DFT results

GGA-PBEsol run on rhombohedral Sc₂InAlN₄ [R3m] finished: static relative permittivity = 38.2
r2SCAN meta-GGA run on tetragonal Ca₄AuCu [I422] (remark: without LO-TO splitting) finished: highest phonon wavenumber at q = 0 (without LO–TO splitting) = 195 cm⁻¹
DFT-LDA run on monoclinic Ba₃SrGe₂Se₈ [Pm] finished: directionally averaged hole effective mass (harmonic mean) = 0.428 m_e
DFT-LDA run on trigonal CsNaMoCl₆ [P312] finished: N(E) within ~0.2 eV of E_F = 0.820 states/eV per atom, spin polarization P close to the Fermi level = 100 %, maximum spin magnetic moment on a single atom = 1.819 μ_B
SCAN+rVV10 run on A15 Zr₃Au (remark: doubtful: it includes the strain energy of another functional's geometry) finished: E_f = -0.54 eV atom⁻¹
MACE-MPA-0 (machine-learned potential) run on hexagonal NiCu₂ [P6̄2m] finished: volume = 11.6 Å3/atom
r2SCAN meta-GGA run on Zr2MoTiSi4 [Pm] finished: E_f = -0.70 eV atom⁻¹
r2SCAN meta-GGA run on Y2VAsO8 [I-4m2] (remark: doubtful: two programs disagree under PBEsol) finished: As–neighbour distance averaged over the 4 closest atoms = 1.696 Å